First-principles data

| crystal | symmetry | system | method | SC transition temperature (r2SCAN, electron-doped, 0.05 e⁻/atom) [K] | superconducting Tc from an anisotropic r2SCAN calculation with 0.05 extra electrons/atom [K] | electron-phonon coupling strength calculated with r2SCAN for 0.05 added electrons per atom | logarithmic average phonon frequency ω_log at a doping of 0.05 electrons per atom in r2SCAN [meV] |
|---|---|---|---|---|---|---|---|
| SbSiTe3 | R-3 | carriers: electrons, per-atom: 0.05 | r2SCAN | 8.6 | 8.8 | 1.29 | 7.1 |